KV$_{2}$Br$_{6}$ (potassium vanadium bromide) (R3) by r2SCAN+U -> calculated density 3.91 g cm⁻³
Ca$_{2}$H(BH$_{4}$)$_{3}$ (I-4m2) by r2SCAN -> calculated density 1.40 g cm⁻³, signed distance to the hull of all other phases (positive above) 43 meV atom⁻¹, cohesive energy (E$_{coh}$) 3.33 eV atom⁻¹